Computed values

When Cd2ZnO3 (space group #44) is calculated with HSE06 with spin-orbit coupling where it matters, averaged at 300 K, over all directions, the avg. m_h* at the HSE06 level is 1.66 m₀. When MgSn2O5 (space group Cmcm) is calculated with HSE06 with spin-orbit coupling where it matters, averaged at 300 K, over all directions, the avg. m_h* at the HSE06 level is 1.63 m₀. We ran HSE06 with spin-orbit coupling where it matters, averaged at 300 K, over all directions on Li4VO4F (space group #9) and found that its avg. m_h* at the HSE06 level is 8.43 m₀. We ran HSE06 with spin-orbit coupling where it matters, averaged at 300 K, over all directions on chalcopyrite AgInS2 (space group #122) and found that its avg. m_h* at the HSE06 level is 0.80 m₀. We ran HSE06 with spin-orbit coupling where it matters, averaged at 300 K, over all directions on chalcopyrite CuGaS2 (space group #122) and found that its avg. m_h* at the HSE06 level is 0.82 m₀. In experiments on it, the hole mass is 0.69 m_e (chalcopyrite). When In3AsSe2S (space group Pmn21) is calculated with HSE06 with spin-orbit coupling where it matters, averaged at 300 K, over all directions, the avg. m_h* at the HSE06 level is 1.00 m₀. We ran HSE06 with spin-orbit coupling where it matters, averaged at 300 K, over all directions on Be2Ge2Sb3P (space group #5) (carriers: both) and found that its avg. m_h* at the HSE06 level is 0.21 m₀. When Mg3TeO6 (space group #148) (carriers: holes) is calculated with HSE06 with spin-orbit coupling where it matters, averaged at 300 K, over all directions, the avg. m_h* at the HSE06 level is 5.75 m₀. We ran HSE06 with spin-orbit coupling where it matters, averaged at 300 K, over all directions on InAl2As3 (space group #9) and found that its avg. m_h* at the HSE06 level is 0.55 m₀. When Zn3Al2Te6 (space group #146) is calculated with HSE06 with spin-orbit coupling where it matters, averaged at 300 K, over all directions, the avg. m_h* at the HSE06 level is 0.79 m₀. When SrCa2CdO4 (space group Cmmm) is calculated with HSE06 with spin-orbit coupling where it matters, averaged at 300 K, over all directions, the avg. m_h* at the HSE06 level is 1.25 m₀. When SbAsSe3 (space group Pnma) (carriers: holes) is calculated with HSE06 with spin-orbit coupling where it matters, averaged at 300 K, over all directions, the avg. m_h* at the HSE06 level is 0.90 m₀. We ran HSE06 with spin-orbit coupling where it matters, averaged at 300 K, over all directions on Ag2GaBO4 (space group #82) and found that its avg. m_h* at the HSE06 level is 3.80 m₀. We ran HSE06 with spin-orbit coupling where it matters, averaged at 300 K, over all directions on MgZn3Se4 (space group #121) and found that its avg. m_h* at the HSE06 level is 0.78 m₀. When ThPtSn (space group F-43m) is calculated with HSE06 with spin-orbit coupling where it matters, averaged at 300 K, the avg. m_h* at the HSE06 level is 0.49 m₀. When CdSnI4 (space group #166) is calculated with HSE06 with spin-orbit coupling where it matters, averaged at 300 K, the avg. m_h* at the HSE06 level is 1.14 m₀.